With DFT-HSE06, we obtain for Hf0.5Zr0.5O2:Mg,W (3.12 and 3.12 cat%, respectively) in the monoclinic P21/c phase (fully relaxed Hf15Zr15MgWO64 supercell, one special quasi-random structure) a mean static relative permittivity at constant strain of 18.6, a lowest eigenvalue of the clamped static dielectric tensor of 15.5, an ε_2^S (static, ε_1^S ≤ ε_2^S ≤ ε_3^S, principal values) of 19.3 and a highest principal static k value at fixed strain of 21.1.

Calculations on anatase TiO2 with 4 Ga for Ti and 4 Sb for Ti in 8 formula units (lowest arrangement found, stress-free, space group P2/c, the ideal anatase cell's axes a ≤ b, single domain at 0 K and fixed strain) with r2SCAN+rVV10 with PBEsol's Born charges and ε∞ (remark: this method missed its lab check) yield an average total (electronic + ionic) dielectric constant of 10.3, a static dielectric tensor component ε_aa of 11.2, a total (electronic + ionic) dielectric constant along b of 11.2 and a static permittivity parallel to the c axis of 8.53.

With DFT (LDA), we obtain for P21/c-phase HfO2 with 6.25% of the cation sites taken by Y and 3.12% of the anion sites taken by F (fully relaxed Hf30Y2O62F2 supercell, one special quasi-random structure) a mean static relative permittivity at constant strain of 17.1, a lowest eigenvalue of the clamped static dielectric tensor of 14.1, an ε_2^S (static, ε_1^S ≤ ε_2^S ≤ ε_3^S, principal values) of 17.9 and a highest principal static k value at fixed strain of 19.3.

Calculations on Y-doped, O-deficient Pca2_1 Hf0.5Zr0.5O2 with Y on 6.25% of cation sites and O vacancies on 1.56% (charge-compensating) plus 3.12% (uncompensated) of the O sites (fully relaxed Hf15Zr15Y2O61 supercell, one special quasi-random structure) with r2SCAN+rVV10 (remark: not checked against measurements) yield a mean static relative permittivity at constant strain of 23.5, a direction-averaged optical permittivity of 5.24, an ε_a at fixed strain (static, long axis) of 20.1, a static dielectric constant along b at fixed strain of 24.5 and a polar-axis (c) static dielectric constant, strain-clamped of 26.0.

With r2SCAN+rVV10 with PBEsol's Born charges and ε∞, we obtain for rutile-type TiO2 ((001) film clamped to the lattice of SnO2, space group I-4, the ideal rutile cell's axes a ≤ b, single domain at 0 K and fixed strain) (remark: this method missed its lab check; undoped rutile TiO2 comes out much too soft) an average total (electronic + ionic) dielectric constant of 119, an out-of-plane static κ of 165, a static dielectric tensor component ε_aa of 95.6, a total (electronic + ionic) dielectric constant along b of 95.6 and a static permittivity parallel to the c axis of 165.

Calculations on polar orthorhombic Hf0.5Zr0.5O2 (space group 29) with cation-site Lu at 12.5% and compensating O vacancies on 3.12% of the O sublattice (fully relaxed Hf14Zr14Lu4O62 supercell, one special quasi-random structure) with r2SCAN+rVV10 yield a mean static relative permittivity at constant strain of 24.1, an ε_a at fixed strain (static, long axis) of 20.2, a static dielectric constant along b at fixed strain of 23.9 and a polar-axis (c) static dielectric constant, strain-clamped of 28.3.

With r2SCAN+rVV10, we obtain for monoclinic Hf0.5Zr0.5O2, space group P21/c, doped with lanthanum (6.25% of cation sites) and containing 1.56% compensating oxygen vacancies (polar-phase (001) in-plane lattice, ε_∥ = -1%, this phase in its lowest-energy epitaxial orientation, single quasirandom Hf15Zr15La2O63 supercell) (remark: not checked against measurements) a mean static relative permittivity at constant strain of 18.7, a static κ normal to the film at fixed strain, long axis out-of-plane, 2-fold axis in-plane of 16.3, a direction-averaged optical permittivity of 4.76, a lowest eigenvalue of the clamped static dielectric tensor of 15.9, an ε_2^S (static, ε_1^S ≤ ε_2^S ≤ ε_3^S, principal values) of 19.8 and a highest principal static k value at fixed strain of 20.5.

With DFT-r2SCAN, we obtain for Ti-alloyed polar Pca2₁ HfO2 with Ti on 3.12% of cation sites (fully relaxed Hf31TiO64 supercell, one special quasi-random structure) a mean static relative permittivity at constant strain of 22.9, an ε_a at fixed strain (static, long axis) of 20.1, a static dielectric constant along b at fixed strain of 25.1 and a polar-axis (c) static dielectric constant, strain-clamped of 23.4.

With DFT-PBEsol, we obtain for m-phase Hf0.5Zr0.5O2 with P21/c symmetry (polar-phase (101) in-plane lattice, ε_∥ = +3%, this phase in its lowest-energy epitaxial orientation, single quasirandom Hf16Zr16O64 supercell) (remark: not checked against measurements) a mean static relative permittivity at constant strain of 19.6, a static permittivity normal to the film (at fixed strain, with its long axis at about 45° to the film's normal, its twofold axis in the film's plane and the normal within its obtuse angle) of 20.9, a direction-averaged optical permittivity of 5.26, a lowest eigenvalue of the clamped static dielectric tensor of 16.3, an ε_2^S (static, ε_1^S ≤ ε_2^S ≤ ε_3^S, principal values) of 20.1 and a highest principal static k value at fixed strain of 22.4.

With r2SCAN+rVV10, we obtain for monoclinic ZrO2, space group P21/c, doped with yttrium (6.25% of cation sites) and containing 1.56% compensating oxygen vacancies (polar-phase (111) in-plane lattice, ε_∥ = +2%, this phase in its lowest-energy epitaxial orientation, single quasirandom Zr30Y2O63 supercell) (remark: not checked against measurements) a mean static relative permittivity at constant strain of 20.8, a static ε_zz at fixed strain, z along the film normal, the long axis at about 55° and the twofold axis at about 55° to z, and z within the obtuse angle of 21.3, a direction-averaged optical permittivity of 4.93, a lowest eigenvalue of the clamped static dielectric tensor of 18.1, an ε_2^S (static, ε_1^S ≤ ε_2^S ≤ ε_3^S, principal values) of 21.8 and a highest principal static k value at fixed strain of 22.3.

With DFT-PBEsol, we obtain for tetragonal P42/nmc ZrO2 with Y substituting 12.5% of the cation sites and charge-compensating vacancies on 3.12% of the O sites (polar-phase (111) in-plane lattice, ε_∥ = 0%, this phase in its lowest-energy epitaxial orientation, single quasirandom Zr28Y4O62 supercell) (remark: the same calculation in r2SCAN+rVV10 missed its lab check; the tetragonal cell is distorted, and is tetragonal only on average) a mean static relative permittivity at constant strain of 35.0, an out-of-plane static permittivity at fixed strain, fourfold axis about 55° from the film normal of 31.6, a lowest eigenvalue of the clamped static dielectric tensor of 30.8, an ε_2^S (static, ε_1^S ≤ ε_2^S ≤ ε_3^S, principal values) of 33.7 and a highest principal static k value at fixed strain of 40.6.

With DFT (LDA), we obtain for monoclinic (P21/c) ZrO2 with S on 6.25% of the anion sites (Zr32O60S4 supercell, zero stress) a mean static relative permittivity at constant strain of 21.8, a lowest eigenvalue of the clamped static dielectric tensor of 18.1, an ε_2^S (static, ε_1^S ≤ ε_2^S ≤ ε_3^S, principal values) of 22.3 and a highest principal static k value at fixed strain of 24.9.